{"formula": "Ru", "sg": "Fm-3m", "case": "under a constant hydrostatic tension of 2 GPa, in shear on (111) along [11-2], other stresses relaxed, stress and strain counted from the hydrostatic state", "xc": "DFT (r2SCAN)", "remark": "past the first instability in r2SCAN", "change in volume when sheared to 10.5% strain [%]": 0.4, "change in volume when sheared to 14% strain [%]": 0.8, "change in volume when sheared to 17.5% strain [%]": 1.2, "change in volume when sheared to 21% strain [%]": 1.6, "change in volume when sheared to 24.5% strain [%]": 2.1}
{"formula": "cubic TaC (tantalum carbide)", "sg": "Fm-3m", "case": "in tension along [111], other stresses relaxed", "xc": "DFT (r2SCAN)", "remark": "past the first instability in r2SCAN", "ΔV/V_0 at 27.5% tensile strain [%]": 15.3, "ΔV/V_0 at 30% tensile strain [%]": 16.2, "ΔV/V_0 at 32.5% tensile strain [%]": 16.9, "ΔV/V_0 at 35% tensile strain [%]": 17.3, "ΔV/V_0 at 37.5% tensile strain [%]": 18.1, "ΔV/V_0 at 40% tensile strain [%]": 18.7}
{"formula": "hexagonal TiSi2 (titanium disilicide)", "sg": "P6222", "case": "C40 structure, in shear on (0001) along [-12-10], other stresses relaxed", "xc": "DFT (r2SCAN)", "remark": "past the first instability in r2SCAN", "change in volume when sheared to 27% strain [%]": 0.7, "change in volume when sheared to 28% strain [%]": 1.0, "change in volume when sheared to 28.9% strain [%]": 1.2, "change in volume when sheared to 29.8% strain [%]": 1.6, "change in volume when sheared to 31.5% strain [%]": 2.3}
{"formula": "cubic BAs (boron arsenide)", "sg": "F-43m", "case": "in shear on (111) along [1-10], other stresses relaxed", "xc": "DFT (r2SCAN)", "change in volume when sheared to 1.4% strain [%]": 0.0, "change in volume when sheared to 3.5% strain [%]": 0.0, "change in volume when sheared to 7% strain [%]": 0.1, "change in volume when sheared to 10.5% strain [%]": 0.1, "change in volume when sheared to 14% strain [%]": 0.2, "change in volume when sheared to 17.5% strain [%]": 0.1}